Computed values

surface reaction CH₃CH₂OH(ads) → CH₃CH₂O(ads) + H(ads) on Cp-covered Ir(111) (1.9 Cp nm⁻²), 1.61 nm² cell; harmonic transition-state theory on rev-vdW-DF2 (remark: this method missed its lab check on clean surfaces' barriers; the layer has a lower arrangement that the search missed); log10 of the forward rate constant in s⁻¹ (200 °C): 7.1; log10 of the forward rate constant in s⁻¹ (300 °C): 8.0; log10 of the forward rate constant in s⁻¹ (400 °C): 8.6; log10 of the backward rate constant in s⁻¹ (300 °C, per site at unit coverages): 7.7